First-principles data

1. a 4-layer stack of WS2 in AbA BcB AbA BcB stacking, sites lettered from the bottom, anions in capitals, in an applied vertical field D/ε0, positive upward, atoms held fixed: HSE06 on r2SCAN+rVV10 geometries (remark: not checked against measurements) calculated energy band gap for an external field strength of -2 V/nm 1.281 eV, calculated energy band gap for an external field strength of 0 V/nm 1.721 eV, calculated energy band gap for an external field strength of 2 V/nm 1.235 eV
2. α-In2Se3-type monolayer of Ga2S3 in its polar form, the polar form is taken with its fourfold metal below and sixfold above, in an applied vertical field D/ε0, positive upward, atoms held fixed: DFT (LDA) (remark: not checked against measurements) calculated energy band gap for an external field strength of -2 V/nm 1.710 eV, calculated energy band gap for an external field strength of -1 V/nm 1.699 eV, calculated energy band gap for an external field strength of -0.4 V/nm 1.692 eV, calculated energy band gap for an external field strength of 0 V/nm 1.687 eV, calculated energy band gap for an external field strength of 0.4 V/nm 1.682 eV, calculated energy band gap for an external field strength of 1 V/nm 1.673 eV